PBEsol predicts that ScPdSb₂ (space group P4/nmm) has a bulk elastic modulus of 86 GPa. PBEsol predicts that Li₂Ba₂PBi (space group P6̄m2) has a bulk elastic modulus of 35 GPa. PET-OMAD-S+D3(BJ) (machine-learned potential) predicts that RbMg4Bi3 (space group P4/mmm) has a bulk elastic modulus of 28 GPa. MACE-MPA-0+D3(BJ) (machine-learned potential) predicts that CsNaI₂O₆ (space group Pm) has a bulk elastic modulus of 17 GPa.